First-principles data

amorphous SiO2 with 4.1 Si-CH3 per nm², etch step (*O)3Si(CH3) + H2O(g) → (*O)3Si(OH) + CH4(g) (H2O replacing CH3), at the Si that starts bonded to O at 1.61, O at 1.64, O at 1.66 and C at 1.84 Å, whose 1.84 Å bond breaks, 1.45 nm² cell; r2SCAN+rVV10 (remark: may include the release of crowding strain; one patch of a glass that a learned potential made; one site of one small amorphous model); length of the newly formed Si–O bond in the product: 1.62 Å